{"formula": "Zn-for-Mo substitution at the (112)[1-10] symmetric tilt grain boundary in MoSi2 with the C11b structure", "case": "areal solute density 1/0.82 nm⁻²", "xc": "RPBE", "remark": "not checked against measurements", "segregation energy at the most stable site, relative to a substitutional site in bulk MoSi2 (negative = favorable segregation) [eV]": -0.84}